Simulation summary

AlZr3N2 in P63/mmc, (10-10) surface; DFT-r2SCAN; surface formation energy 1.65 J m-2
Ta₃AsTe₃ (10-10) surface in P6₃/m; DFT-PBEsol; surface formation energy 0.88 J m-2
WMoSi₄ (001) surface in P4/mmm; DFT-r2SCAN; surface formation energy 2.58 J m-2
Li₂ZnSiTe₄ (101) surface in I-42m; DFT-r2SCAN (remark: perhaps lowered by a distortion); surface formation energy 0.47 J m-2
MgCu₃ (121) surface in Pmmn; DFT-r2SCAN; surface formation energy 1.37 J m-2
SrAgBi (10-13) surface in P6₃/mmc; r²SCAN+rVV10; surface formation energy 0.78 J m-2
CuHg₂InS₄ (103) surface in I-4; r²SCAN+rVV10; surface formation energy 0.58 J m-2
CdIn₄P₄Se (11-26) surface in R3m; r²SCAN+rVV10; surface formation energy 0.88 J m-2
Ba3Si6O9N4 in P3, (10-11) surface; DFT-r2SCAN; surface formation energy 1.24 J m-2
LaAu₂Ga₂ (112) surface in P4/nmm; DFT-r2SCAN; surface formation energy 0.99 J m-2
hcp Hf (10-11) surface; DFT-r2SCAN; surface formation energy 1.96 J m-2
Na2SO3 in P-3, (11-22) surface; DFT-r2SCAN (remark: perhaps lowered by a distortion); surface formation energy 0.46 J m-2
PbTi(BO₃)₂ (0001) surface in R-3; DFT-r2SCAN (remark: may be polar); surface formation energy 1.55 J m-2
tetragonal NbRu (211) surface; DFT-r2SCAN; surface formation energy 2.25 J m-2
Pd₂HfGa (0001) surface in P6₃/mmc; DFT-r2SCAN; surface formation energy 1.86 J m-2
SrNi₂Si₂N (101) surface in I4/mmm, no spin; DFT-r2SCAN; surface formation energy 1.38 J m-2